Compound, Symmetry, System, Functional, Remark, Result
Pd3Bi2S2, I213, -, r2SCAN+rVV10, -, formation energy -0.4 eV/atom
Sc3PtCu2 intermetallic, "P-3m1, No. 164", -, DFT-PBEsol, -, B0 115 GPa
K2Pb2Ge2O7, "P-3, No. 147", -, DFT-r2SCAN, -, formation energy -1.8 eV/atom
barium copper oxide BaCu2O2, "I41/amd, No. 141", "temperature: 300, mass of: Cu, mass: 16.0", "Boltzmann equation in the hybrid HSE06, with Cu's mass set to 16", -, "coherence fraction κC/κL at 300 K (HSE06 phonon BTE, one element's mass changed) 10.57 %; four-phonon scattering fraction for heat-carrying phonons at 300 K (BTE, HSE06, one element's mass changed) 21.0 %; phonon mean free path at 50% cumulative lattice thermal conductivity at 300 K (BTE, HSE06, one element's mass changed) 6.1 nm; HSE06 phonon BTE thermal conductivity in the a direction at 300 K with a modified mass for one atomic species 3.94 W/m-K; κph,b (300 K, HSE06 BTE, modified mass for one atomic species) 3.94 W/m-K; lattice thermal conductivity along the c axis at 300 K (BTE, HSE06) with the atomic mass of one element altered 2.00 W/m-K"
zinc hafnium telluride ZnHfTe, "P4/nmm, No. 129", -, DFT-r2SCAN, -, D_calc 8.70 g/cm³; cohesive energy 3.72 eV/atom; DOS at EF 0.436 per eV per atom
aluminum germanide AlGe, "P-1, No. 2", (001)-oriented surface, DFT-r2SCAN, perhaps lowered by a distortion, E_surf 0.4 J m-2
ε-Ag3Sn, -, -, DFT-r2SCAN, -, majority-minus-minority spin polarisation of the current 0.00 %; lowest plasma frequency ωp along any direction 6.07 eV; plasma frequency maximized over polarization directions 7.03 eV; ρλ product 13.1 10⁻¹⁶ Ω m²; ρ0λ along the optimal transport axis 11.8 10⁻¹⁶ Ω m²; resistivity scaling figure of merit ρ0 × λ (worst axis) 14.6 10⁻¹⁶ Ω m²
terbium telluride Tb5Te7, "C2/m, No. 12", -, r2SCAN+rVV10, -, D_calc 7.29 g/cm³; E_compound − E_competing phases 30 meV per atom; DOS at EF 0.21 per eV per atom
PbVO3, P4mm, -, derived from Berry phases for the Born charges (r2SCAN+U), -, largest principal value of Z*(V) 4.20 e
calcium aluminum phosphide Ca3Al2P4, "C2/c, No. 15", -, DFT-r2SCAN, -, "lattice thermal conductivity along the most conductive direction at 300 K (BTE, r2SCAN) 2.94 W/m-K"
chalcopyrite NaPN2, -, (110)-oriented surface, DFT-r2SCAN, -, ionization potential 5.4 eV
dugganite-type Pb3Zn3V2TeO14, -, -, DFT-HSE06, -, clamped-ion dielectric permittivity ε(∞) 3.83; frequency of the lowest Γ-point optical mode -20 1/cm; wavenumber of the highest vibrational mode at the Brillouin zone center with TO–LO splitting 942 1/cm
thallium manganese telluride Tl2Mn3Te6, "C2/m, No. 12", -, DFT-r2SCAN, -, formation energy -0.4 eV/atom
Ta2NiRh5 intermetallic, "Pbam, No. 55", -, DFT-r2SCAN, the magnetic order is undecided, maximum local magnetic moment 0.17 μ_B; saturation magnetization 0.03 T; magnitude of the spin polarisation of the Fermi-level density of states 11 %; energy change from FM to the most stable non-FM ordering 0.0 meV per magnetic atom
TiRu3O8, Immm, -, "r2SCAN, for the best-conducting or the mean polarisation", above a zero of ε1 at 1.29 eV that is too damped to count, ħω_p of the lowest plasmon (most conductive polarisation or polarisation average) 10.54 eV
TaGa2, I41/amd, (114) surface, DFT-r2SCAN, -, E_surf 1.2 J m-2
Ti2BC, Cmcm, -, DFT-r2SCAN, -, B0 226 GPa
BaRhSn intermetallic, "P21/c, No. 14", -, DFT-r2SCAN, -, V/N 29 Å³ per atom
ScZrRhSi2, C2/m, -, DFT-r2SCAN, -, B0 151 GPa
yttrium cobalt oxide Y3CoO6, "Cmc21, No. 36", -, r2SCAN+U, -, V/N 13 Å³ per atom
cadmium bromide CdBr, "R-3m, No. 166", temperature: 300, r2SCAN+rVV10, -, κL along c at 300 K (r2SCAN-BTE) 0.65 W/m-K
copper cadmium aluminum telluride CuCdAlTe3, "I-42d, No. 122", -, r2SCAN+rVV10, -, V/N 29 Å³ per atom
titanite-type CaGe2O5, "C2/c, No. 15", -, r2SCANh, without LO-TO splitting, highest-frequency Γ mode without LO–TO splitting 896 1/cm
chalcopyrite LiInTe2, -, -, DFT-r2SCAN, -, ε_elec from r2SCAN 6.43
Sc4ZnAl3 intermetallic, "R-3m, No. 166", (10-11)-oriented surface, DFT-r2SCAN, -, E_surf 1.6 J m-2
Ge4SeS3, "P-1, No. 2", "gap: HSE06, wavelength: 589, thickness: 500", "an independent-particle absorption spectrum (r2SCAN+rVV10, shifted to HSE06's gap)", -, calculated optical absorption edge minus bandgap 0.44 eV; 589 nm refractive index 3.98; 589 nm birefringence 0.159
magnesium zirconium nitride MgZr2N3, "Immm, No. 71", -, DFT-r2SCAN, -, "minimum plasma energy over polarizations 4.22 eV; Ep,mid/Ep,max of the three principal plasma energies 0.88; flat-surface solar absorptance 49 %; daylight transmittance at a film thickness of 10 nm 73 %; plasmonic figure of merit −ε′/ε″ at 633 nm 0.00; R at 633 nm 38 %"
Fe13Si2, P-1, -, DFT-r2SCAN, -, V/N 12 Å³ per atom
CuAsO4, "C2/c, No. 15", -, r2SCAN+U, -, net spin moment 0.0 μB per atom
LaPdSb, P63/mmc, (10-13) surface, r2SCAN+rVV10, -, E_surf 1.2 J m-2
CdSiAsP, "I212121, No. 24", -, DFT-r2SCAN, -, "EPC constant λ at a p-type doping level of 0.1 holes/atom (r2SCAN) 0.54; ω_log (r2SCAN, 0.1 holes/atom) 14.8 meV; superconducting Tc from an anisotropic r2SCAN calculation at a hole concentration of 0.1 per atom 2.7 K; superconducting Tc at 0.1 holes/atom (r2SCAN) 2.3 K"
cadmium zinc telluride CdZn2Te3, "Cc, No. 9", -, Boltzmann equation in the hybrid HSE06, -, "proportion of lattice thermal conductivity due to interband phonon tunnelling at 300 K (Boltzmann transport, HSE06) 1.78 %; ratio of largest to smallest principal lattice thermal conductivity at 300 K from the phonon Boltzmann equation at the HSE06 level 1.14; lowest directional lattice thermal conductivity at 300 K from the Boltzmann transport equation with HSE06 5.98 W/m-K; average fractional linewidth Γ/ω at T = 300 K from the HSE06 phonon BTE 1.12 %; mean phonon thermal conductivity at 300 K from Boltzmann transport with the HSE06 hybrid functional 6.39 W/m-K; HSE06 mean lattice thermal conductivity κ_lat at 300 K including boundary scattering in 20 nm grains 1.44 W/m-K"